DFT results

crystal  system  theory  remark  result
Si(111), with one H on each top Si atom  etch step (*Si)SiCl3 + HCl(g) → *SiH + SiCl4(g) (HCl breaking the last Si-Si back bond), 1.15 nm² cell  transition-state theory on rev-vdW-DF2//r²SCAN+rVV10  r2SCAN+rVV10 missed its lab check on barriers  log10(rate/s⁻¹) per free site, from the gas at 1 Torr and 25 °C -27.9; log10(rate/s⁻¹) per free site, from the gas at 1 Torr and 250 °C -14.8; log10(rate/s⁻¹) per free site, from the gas at 1 Torr and 600 °C -7.7; log10(k/s⁻¹) from the adsorbed state at 25 °C -21.7; log10(k/s⁻¹) from the adsorbed state at 250 °C -7.6
amorphous SiO₂ with an OH coverage of 4.1 nm⁻²  etch step (*O)SiF3 + H2O(g) → *OH + SiF3(OH)(g) (H2O breaking the last Si-O back bond; once the site has reacted with 2 HF), at a site where one Si atom starts bonded to F at 1.56, F at 1.57, F at 1.57, O at 1.60 Å, 1.45 nm² cell  transition-state theory on ωB97M-V//r²SCAN+rVV10 with a CCSD(T) cluster correction  r2SCAN+rVV10 missed its lab check on barriers; one patch of a glass that a learned potential made; one site of one small amorphous model; the surface is metastable, as it has a lower form  log10(rate/s⁻¹) per free site, from the gas at 1 Torr and 25 °C -13.1; log10(rate/s⁻¹) per free site, from the gas at 1 Torr and 250 °C -7.1; log10(rate/s⁻¹) per free site, from the gas at 1 Torr and 600 °C -3.7; log10(k/s⁻¹) from the adsorbed state at 25 °C -6.5; log10(k/s⁻¹) from the adsorbed state at 250 °C 1.8; log10(k/s⁻¹) from the adsorbed state at 600 °C 6.2